Computed values

When a (110)-oriented film of CdSb$_{2}$Sn (about 14 Å thick, with Bi for the outermost Sb) is calculated with HSEsol, the electron affinity χ is 4.15 eV. When Al$_{2}$C$_{3}$N$_{3}$Ti$_{8}$ [P-3m1] is calculated with OFR2, the density of states N(E) averaged over approximately E$_{F}$ ± 0.4 eV is 0.325 states/eV per atom. When the Au$_{2}$MgScSi$_{2}$ (11-20) surface [P-6m2] (6.3 Å film) is calculated with DFT (r2SCAN), the workfunction is 4.28 eV. We ran SOGGA on the (11-20) surface of MgNi4P2 [R-3m] (3.8 Å film) (remark: doubtful: it includes the strain energy of another functional's geometry) and found that its surface energy γ is 1.69 J/m^2. When C on the O site (CO) (site 1 of 2) in AlO$_{3}$Sc perovskite [Pnma] (8.33% C) is calculated with DFT-PBEsol (remark: doubtful: two programs disagree under PBEsol), the largest local spin magnetic moment μ$_{spin}$ is 0.997 Bohr magnetons. When the Fe$_{2}$Pd$_{8}$Sb (100) surface [C2/m] (13.3 Å film) is calculated with PET-OMat-S (machine-learned potential), the surface energy γ is 1.66 J/m^2. We ran LAK on a neutral C interstitial (C$_{i}$) in Ge$_{2}$NbSb$_{2}$Zr [P4mm] (24-atom cell) and found that its density of states N(E) averaged over approximately E$_{F}$ ± 0.4 eV is 0.299 states/eV per atom. We ran DFT (r2SCAN) on CsRb3Na2As2 [P3m1] and found that its atomic volume is 37.2 Å^3/atom. We ran DFT (LDA) on the AlAs$_{4}$BGa$_{2}$ (11-20) surface [R3m] (7.7 Å film) and found that its ionization potential (IP) is 5.18 eV. When As$_{3}$GaIn$_{3}$P [P1] is calculated with hybrid DFT (HSE06), the calculated VBM–CBM gap is 0.63 eV. We ran PBEsol+D3(BJ) on Br substituting for C (5-fold site) in rhombohedral Al4C3 [R-3m] (1 in 27) (remark: doubtful: it includes the strain energy of another functional's geometry) and found that its substitutional energy is 4.42 eV. When HfNiGe [F-43m] is calculated with DFT-PBEsol, the CBM effective mass is 0.62 mₑ. When a neutral Ru vacancy (VRu) in FeLa$_{2}$RuSi$_{4}$ [Amm2] (32-atom cell) is calculated with DFT-PBEsol, the average outward displacement of the defect's nearest neighbors is -0.239 Å and the maximum host-atom displacement is 0.310 Å. When Zn on the Mn site (ZnMn) in Ge$_{2}$Mn [I4/mcm] (1 in 8) is calculated with DFT (r2SCAN) (remark: doubtful: the cells may differ in a second way, such as a distortion that only some of them made, so their differences needn't come from the stated change), the substitutional energy is 0.76 eV. We ran DFT-PBEsol on P on the C site (PC) (next to 5 Al) in Al$_{4}$C$_{5}$Zr$_{2}$ [R-3m] (5% P) and found that its density of states N(E) averaged over approximately E$_{F}$ ± 0.4 eV is 0.143 states/eV per atom. When the Al$_{2}$GaO$_{6}$Sc (10-10) surface [P-3m1] (10.9 Å film) is calculated with hybrid DFT (HSE06), the calculated VBM–CBM gap is 4.02 eV.